Simulation summary

Within r2SCAN meta-GGA, a monoclinic SrRhBi(0 1 0) slab (P21/m) (film 11.3 angstroms in thickness) is found to have a WF of 3.38 eV. Within DFT-LDA, the (101) surface of Rh2CoAl3 (P4/mmm) (11.1 Å film) is found to have a WF of 4.01 eV. Within HSE06+D3(BJ), a 2D form of monoclinic TaWS2Se2 (Cm) (layer count 2) (remark: doubtful) is found to have a WF of 5.95 eV. The (110) surface of CoGaGe (F-43m) (11.8 Å film) was studied in DFT (PBEsol), where its WF equals 4.68 eV. a rhombohedral Sc4Pt2CuZn(11-20) slab (R-3m) (film 11.5 angstroms in thickness) was studied in HSE06 hybrid DFT, where its WF equals 3.71 eV. Within r²SCAN+SOC, a tetragonal ScGeTe(1 0 0) slab (P4/nmm) (film 13.4 angstroms in thickness) is found to have a WF of 4.53 eV. Within SG4, the (010) surface of Hf2S3 (C2/m) (21.2 Å film) is found to have a WF of 3.86 eV. The (100) surface of CaRh2Si2 (I4/mmm) (8.1 Å film) was studied in DFT (PBEsol), where its WF equals 4.23 eV. an orthorhombic Mg2Y2Cu(1 0 0) slab (Ibam) (film 12.7 angstroms in thickness) was studied in r²SCAN+D3(BJ)+SOC, where its WF equals 2.85 eV. Within rMS-RPBEl, a hexagonal Ti3AsSe3(0001) slab (P63/m) (film 8.8 angstroms in thickness) is found to have a WF of 4.30 eV. The (100) surface of TmMn2Ge2 (I4/mmm) (3.9 Å film) was studied in DFT (PBEsol), where its WF equals 4.18 eV. a monoclinic Ti2TaW2Mo4(0 0 1) slab (C2/m) (film 13.4 angstroms in thickness) was studied in HSE06 hybrid DFT, where its WF equals 4.64 eV. A 2D form of monoclinic NbMoS2Se2 (C2/m) (layer count 2) was studied in r²SCAN+D3(BJ), where its WF equals 5.96 eV. The (110) surface of LiZrRhPb (F-43m) (6.9 Å film) was studied in r2SCAN meta-GGA, where its WF equals 3.19 eV. a cubic RhCoZnAl(1 1 0) slab (F-43m) (film 6.2 angstroms in thickness) was studied in DFT-LDA, where its WF equals 4.84 eV. Within r2SCAN meta-GGA, a slab cut parallel to the (10-10) plane of TiCu2 (thickness ~7 Å, Ir replacing the outermost Cu atoms) is found to have a WF of 5.10 eV.